| formula | case | method | remark | IE shift vs. bare film (from bulk E_v, avg. of both faces) [eV] |
|---|---|---|---|---|
| unsupported (011) nanosheet comprising 8 cationic layers of orthorhombic Pca21-Hf0.5Zr0.5O2 | P_s along c, interleaved Hf and Zr atomic layers, double-sided NH3 adsorption, 3 per side per 37 Å² cell | one-shot HSE06 on r²SCAN+rVV10 orbitals and geometries | not checked against measurements; the bare film is only metastable; it may have no barrier to the lower form; some molecules are loosely bound and turn easily; sensitive to the arrangement of H; only metastable | -0.96 |